Computed values

Compound & Case & Functional & Remark & Saturation uptake per unit area, until sites run out or further molecules gain over 0.5 eV less than the first [molecules per nm²] \\
\hline
bare TiN(100) slab & inhibitor layer of trimethoxy(propyl)silane (bound by Si(nPr)(OMe)3 → SiC5H13O2* + CH3O*), 1.78 nm² cell & rev-vdW-DF2//r2SCAN+rVV10 & r2SCAN+rVV10 missed its lab check on layers' densities and losses; its electronic state is in doubt & 1.7 \\